Computed values

[optB86b-vdW on r2SCAN geometries] Ni3Si (Pm-3m), Sn on Si's site, rich limits set by the pure elements or spontaneous vacancies, ignoring other compounds (remark: not checked against measurements): defect formation energy of dissolved Sn, Ni-rich chemical potentials, bulk Sn reference = -0.33 eV, defect formation energy of dissolved Sn, Si-rich chemical potentials, bulk Sn reference = 1.48 eV
[r2SCAN+rVV10 on rescaled r2SCAN geometries] Mo₃Si (trimolybdenum silicide) (Pm3̄n), P bound to the Si vacancy, P next to 12 Mo, including the vacancy's formation, P taken from PH3 with release of H2, removed Si referred to the pure element (remark: not checked against measurements): solution energy without ZPE correction = 0.42 eV, ZPE-corrected solution energy (ZPE from r2SCAN) = 0.23 eV
[r2SCAN+rVV10 on rescaled r2SCAN geometries] Nb (columbium) (Im3̄m), one fluorine atom captured by a single vacancy, F next to 5 Nb, including the vacancy's formation, F taken from HF with release of H2 (remark: not checked against measurements): solution energy without ZPE correction = 1.70 eV, ZPE-corrected solution energy (ZPE from r2SCAN) = 1.63 eV
[optB86b-vdW on r2SCAN geometries] Nb₄N₃ (I4/mmm), nickel incorporated on the niobium sublattice, the lowest of the inequivalent sites (remark: not checked against measurements): heat of solution of nickel (references: bulk Ni and bulk Nb) = 2.56 eV